DFT results

| compound | case | functional | shortest Co–Si bond length [Å] | maximum Co–Si bond length [Å] | interatomic distance of the Co-O bond (substrate to adsorbate) [Å] |
|---|---|---|---|---|---|
| bare CoSi2(111), ending in a Si-Co-Si trilayer | surface Co atom (bonded to 7 Si, and to O of the adsorbate; 0.7 Å below the adsorbate-free surface's top heavy atom) beside intact adsorbed HCHO, coverage 0.91 per nm² | r2SCAN+rVV10 | 2.26 | 2.39 | 2.02 |